Within HSE06, CsO$_{16}$P$_{5}$V$_{2}$ in No. 7 is found to have a maximum magnitude of the atomic-sphere moment μ(V) of 1.54 Bohr magnetons.
BaCeFeO$_{6}$Sr in No. 216 was studied in HSE06, where its maximum magnitude of the atomic-sphere moment μ(Fe) equals 3.64 Bohr magnetons.